{"formula": "Li4AlTaO6", "sg": "Amm2", "case": "neutral Li vacancy (5-fold site), 36-atom cell, from the pure elements", "xc": "GGA-PBE", "remark": "doubtful: it includes the strain energy of another functional's geometry", "E_form [eV]": 4.58}